Computed values

Task: estimate the ωB97M-V/SMD//B3LYP-D4 result for the transition state in the aqueous cleavage of the Ge-H bond of Ge(SiH3)3-H (a cluster model of SiGe) by OH⁻ (3 further explicit waters, etchant at 1 mol/L, direct path with no adduct; at this point: 2 Ge-O bonds form, Ge-H breaks and H transfer).
Answer: bond order (Wiberg) of the Ge–H linkage to the departing fragment 0.16, partial charge on the central Ge from IAO population analysis 0.27 e and leaving H atom charge (IAO) -0.32 e

Task: estimate the r²SCAN+rVV10 result for a free-standing wurtzite (P6_3mc) AlN(101̄0) slab with 3 cation layers (adsorbate-free) (remark: not checked against measurements; it may have no barrier to the lower form; only metastable).
Answer: mean cation–N bond length for 3-coordinate N at the surface 1.80 Å, Bader partial charge averaged over surface nitrogen atoms bridging 3 cations -2.33 e, mean cation–N bond length for 4-coordinate N at the surface 1.88 Å and Bader partial charge averaged over surface nitrogen atoms bridging 4 cations -2.43 e

Q: What does r²SCAN+rVV10 give for the reaction O-H* + GaEt3 → O-GaEt2* + C2H6 (first ligand exchange) on α-cristobalite SiO2(101) with 4.9 single silanols per nm² (1.63 nm² cell) (remark: not checked against measurements)?
A: The binding energy before reaction (negative if bound) is -1.00 eV, the E(separated products) − E(separated reactants) is -1.49 eV, the reaction energy from separated reactants to separated products, best site found is -1.94 eV, the ΔE_rxn from the separated reactants to the adsorbed products, prior to desorption is -1.87 eV and the energy of desorption of the gaseous product is 0.38 eV.

Task: estimate the r²SCAN molecular dynamics result for one impact of a neutral 8 eV He atom on clean W(100) surface (incident along the normal, on a line that passes 1.16 Å from W at the top and 1.63 Å from W at the top, slab at 0 K) (remark: not checked against measurements; one trajectory, not a mean).
Answer: number of substrate bonds left broken 0.00

Q: What does rev-vdW-DF2 give for atomic Cl adsorbed on Al/Ni-terminated NiAl(110) precovered with 6.4 CH per nm² (surface cell area 0.94 nm²) (remark: the surface itself rearranges; the layer has a lower arrangement that the search missed)?
A: The net Bader charge of the adsorbate is -0.80 e, the change in surface work function after adsorption is 0.61 eV and the highest harmonic vibrational frequency of the adsorbate is 293 cm^-1.

Q: What does RPBE+D4 give for Si substituting for Ni at the coincidence interface of Pnma NiSi(010) with two sheets of graphene (1 antisite/1.13 nm², 4:21 surface cells, 12.6° twist, 2.4% and 1% graphene strain) (remark: the same calculation in r2SCAN missed its lab check; an idealized interface, with no sites tried inside the graphene)?
A: The negative of the Rice–Wang embrittling potency for an antisite atom on the NiSi fracture surface is -0.09 eV.

Task: estimate the rev-vdW-DF2//r²SCAN+rVV10 result for the reaction O-H* + Hf(NEt2)4 → O-Hf(NEt2)3* + HNEt2 (first ligand exchange) on hydroxylated monoclinic HfO₂(1̄11) surface with terminal and bridging OH densities of 2.3 and 2.3 nm⁻², respectively (1.31 nm² surface cell) (remark: r2SCAN+rVV10 missed its lab check on barriers; crowded by its periodic images; includes a rearrangement after desorption).
Answer: overall reaction barrier, maximum energy rise from any state to a subsequent state, including product desorption 0.01 eV

Task: estimate the HSE06 + Boltzmann transport with a constant relaxation time result for orthorhombic hafnium diarsenide (space group Pnma) (DFT-r2SCAN optimised structure, b0 < a0 < c0) (remark: the same calculation in r2SCAN missed its lab check on Hall coefficients for a constant mean free path; a component's sign depends on the scattering that is assumed; so anisotropic that a polycrystal's value can lie far from the mean).
Answer: ordinary Hall effect (OHE) coefficient in a weak a-axis magnetic field at 295 K (negative for electrons) 80.6 ×10⁻¹⁰ m³/C, ordinary RH at 295 K (H ∥ b, low-field limit, negative if electron-like) 9.78 ×10⁻¹⁰ m³/C, RH (ordinary, B → 0, B ∥ c, T = 295 K, negative if electron-like) 49.1 ×10⁻¹⁰ m³/C and direction-averaged ordinary low-field Hall coefficient RH at 295 K (negative for electrons) 46.5 ×10⁻¹⁰ m³/C